Calculated properties

ωB97M-V//ωB97X-D3(BJ) gives the gas-phase dissociation HfCl4(NCMe)⁻ (rearranged) → HfCl3(NCMe)⁻ + Cl (NCMe: acetonitrile) (remark: not checked against measurements; the ion may have a lower form) a 0 K dissociation energy of 3.19 eV.
PBE0-D3(BJ)/SMD//B3LYP-D4 gives the aqueous cleavage of the Si-O bond of SiF-O at a corner of the prism Si6O9, on the edge between its two triangles, whose other corners bear H (a cluster model of SiO2) by water (3 further explicit waters, in pure water, associative path) (remark: this method missed its lab check; the change with temperature is unreliable) a log10 k (Eyring, per bond, k in s⁻¹, 80 °C, pure water) of 2.3 and a log10 k (Eyring, per bond, k in s⁻¹, 160 °C, pure water) of 2.7.
DFT (PBEsol) gives Ta at the Σ3 (111)[1-10] symmetric tilt grain boundary (coherent twin) in fcc Rh (1.33 solute atoms per nm²) (remark: the same calculation in r2SCAN missed its lab check) a segregation energy at the most stable site, relative to the most stable site in bulk Rh (negative = bound) of -0.08 eV.
DD-r²SCAN gives a vacant N site complexed with Ti replacing Si in beta-N4Si3 (N site surrounded by 3 Si atoms averaging 1.74 Å away, m_tot(q = -2) = 1 μB, m_tot(q = -3) = 2 μB) (remark: the spin is unsure; such values missed their lab check) a vertical PL energy, conduction band electron captured by the defect at q = -2 of 0.19 eV, a vertical optical ionization energy, electron to the conduction band, initial charge state -3 of 1.54 eV, a vertical PL energy, valence band hole captured by the defect at q = -3 of 5.41 eV and a vertical photoionisation energy for hole release from charge state -2 of 6.76 eV.